First-principles data

CV$_2$ (10-10) in P-3m1, No. 164, 5.0 Å thick layer by PBEsol -> vacuum work function 3.42 eV
InCu3O2 in P2, (100) surface, 9.1 Å film by MACE-MPA-0+D3(BJ) (machine-learned potential) -> surface energy 0.75 J m⁻²
LiBaGaP2 in I-4m2, (100) surface, 7.9 Å film by PBE -> conduction band minimum below the vacuum level 3.67 eV
BiNaS$_2$ (11-20) in R-3m, No. 166, 4.0 Å thick layer by PBE+D3 -> surface energy 0.51 J m⁻²